DFT results

[DFT (PBEsol)] zinc-blende ZnS: Hill shear modulus = 34.33 GPa, aggregate Young's modulus Y (VRH) = 89.89 GPa, C11 = 106.0 GPa, C12 = 64.81 GPa, C44 = 48.37 GPa, Poisson's ratio ν_H in the Hill approximation = 0.309; vs experimental value: shear modulus = 31.5 GPa (cubic), Young's modulus = 74.5 GPa (zinc blende), C11 = 100 GPa (sphalerite, single crystal, 298 K), C12 = 64.6 GPa (cubic), C44 = 44.6 GPa (cubic), Poisson's ratio = 0.31 (sphalerite)
[DFT (LDA)] Hg3Zn2SeTe4 in Imm2, (010) surface, 8.9 Å film (remark: doubtful: it includes the strain energy of another functional's geometry): surface energy = 0.3 J/m2
[DFT (r2SCAN)] Rh7Al in No. 225, substitutional Pd impurity at the Rh site (next to 2 Al and 10 Rh), 1 out of 28: density of states N(E) averaged over approximately E_F ± 0.4 eV = 0.941 states/eV per atom
[DFT (PBEsol)] TaSi3C4 in No. 38, neutral Ta monovacancy, supercell size: 32 atoms: density of states N(E) averaged over approximately E_F ± 0.4 eV = 0.100 states/eV per atom